Task: estimate the DFT-HSE06 result for Ge on Al's site next to Ge on Al's site in wurtzite AlN [P63mc] (charge +1, spin 1/2, about Cs symmetry, nucleus: Al with 4 N at 1.88 to 1.90 Å, 3.16 Å from the atom with the most spin, mean of 2 alike) (remark: this charge is never the stable one; the isotropic part lacks core polarization).
Answer: ²⁷Al Fermi contact coupling A_iso 13.5 MHz and b(²⁷Al) = (A∥ − A_iso)/2 0.82 MHz

Task: estimate the DFT-HSE06 result for the lanthanum-lanthanum pair (La_Al–La_Al) in α-alumina (charge +1, spin 1/2, about C1 symmetry, nucleus: Al with 6 O at 1.85 to 1.99 Å, 1.87 Å from the atom with the most spin) (remark: the isotropic part lacks core polarization).
Answer: ²⁷Al Fermi contact coupling A_iso -11.1 MHz and b(²⁷Al) = (A∥ − A_iso)/2 0.70 MHz